amorphous SiO₂ slab with 2.1 –OSiMe3/nm² and 2.1 OH/nm² on its surface, F atom (bonded to Mo; one of 6 alike) of intact adsorbed MoF6, coverage = 0.69/nm2 by r²SCAN ΔSCF on r²SCAN+rVV10 geometries (remark: not checked against measurements; one small patch, and a learned potential made the glass; the surface is metastable, as it has a lower form; at best metastable, as a reacted form is lower) -> F 1s BE shift, initial-state part (reference: F bonded to Mo in gas-phase MoF₆) -1.11 eV